DFT results

Calculations on the reaction O-H* + GeCl4 → O-GeCl3* + HCl on amorphous SiO<sub>2</sub> with a methylated surface, used as a model of SiOCH, having 2.8 Si-CH<sub>3</sub> and 1.4 OH per square nanometer (1.45 nm² cell, gas at 10 Pa) with transition-state theory on HSE06-D3(BJ)//r²SCAN+rVV10 (remark: not checked against measurements; one patch of a glass that a learned potential made; the slab may have a lower form) yield an E<sub>a</sub>,des of the gaseous product at 250 °C (Arrhenius) of 0.23 eV and a log10 of the desorption rate constant of the gaseous product in s⁻¹ at 250 °C of 12.1.
With transition-state theory on r²SCAN+rVV10, we obtain for the reaction N-H* + MoF6 → N-MoF5* + HF on AlN(0001) with three NH<sub>2</sub> and one NH<sub>3</sub> per four surface Al atoms (1.00 nm² cell, gas at 10 Pa) (remark: not checked against measurements; other bonds change too; the polar slab has an unscreened field) an E<sub>a</sub>,des of the gaseous product at 250 °C (Arrhenius) of 0.57 eV, a log10 A (s⁻¹) for desorption of the gaseous product at 250 °C of 15.0 and a log10 of the desorption rate constant of the gaseous product in s⁻¹ at 250 °C of 9.6.
With transition-state theory on optB88-vdW//r²SCAN+rVV10, we obtain for the reaction O-H* + HfCp2Cl2 → O-Hf(C5H5)2Cl* + HCl (HfCp2Cl2 = dichlorobis(cyclopentadienyl)hafnium) on a-HfO<sub>2</sub> (6.7 OH/nm²) (1.19 nm² cell, gas at 10 Pa) (remark: not checked against measurements; one patch of a glass that a learned potential made) an E<sub>a</sub>,des of the gaseous product at 250 °C (Arrhenius) of 0.46 eV and a log10 of the desorption rate constant of the gaseous product in s⁻¹ at 250 °C of 10.7.
With transition-state theory on rev-vdW-DF2//r²SCAN+rVV10, we obtain for the reaction OH* + benzotriazole → C6H4N3* + H2O on a-Al<sub>2</sub>O<sub>3</sub> (7.2 OH/nm²) (1.11 nm² cell, gas at 10 Pa) (remark: not checked against measurements; one patch of a glass that a learned potential made; other bonds change too; the slab has a lower form) an E<sub>a</sub>,des of the gaseous product at 250 °C (Arrhenius) of 0.71 eV and a log10 of the desorption rate constant of the gaseous product in s⁻¹ at 250 °C of 10.4.